Crystal, Symmetry, Method, Result
trigonal ZnCdKF6, "P312, no. 149", DFT-r2SCAN, 2p orbital population per F atom (occupied states) 5.7; occupied F 2p band centre relative to E_F -1.96 eV
orthorhombic Cu3PSe2S2, "Pmn2_1, no. 31", DFT-r2SCAN, 3d orbital population per Cu atom (occupied states) 9.8; occupied Cu 3d band centre relative to the VBM -2.28 eV; 3p orbital population per P atom (occupied states) 2.9; 4p orbital population per Se atom (occupied states) 4.6; occupied Se 4p band centre relative to the VBM -3.98 eV; 3p orbital population per S atom (occupied states) 4.7
tetragonal In2MgCa, "P4/mmm, no. 123", DFT-r2SCAN, 5s orbital population per In atom (occupied states) 1.5; occupied In 5s band centre relative to E_F -5.39 eV; 5p orbital population per In atom (occupied states) 2.8; occupied In 5p band centre relative to E_F -2.37 eV
monoclinic BiAgBa4, "C2/c, no. 15", DFT-r2SCAN, 5p orbital population per Ba atom (occupied states) 6.0; occupied Ba 5p band centre relative to E_F -14.74 eV; 4d orbital population per Ag atom (occupied states) 9.9; occupied Ag 4d band centre relative to E_F -4.86 eV; 6s orbital population per Bi atom (occupied states) 1.9; occupied Bi 6s band centre relative to E_F -10.56 eV